First-principles data

With r2SCAN-D4//ωB97X-D3(BJ), we obtain for the gas-phase dissociative electron attachment e⁻ + CrO2H2 → CrO2H⁻ + H (remark: not checked against measurements; the double hybrid and the other functionals disagree) a thermochemical threshold energy at 0 K of -0.45 eV.